We ran r2SCAN+rVV10 on InSbS3 (Pnma) and found that its quadrupole coupling size (Sb) is 272 MHz and its highest NQR line (Sb) is 81.1 MHz.
When K2AuI (P21/m) is calculated with r2SCAN+rVV10, the mean Bader charge (K) is 0.80 e, the mean Bader charge (Au) is -0.78 e and the mean Bader charge (I) is -0.81 e.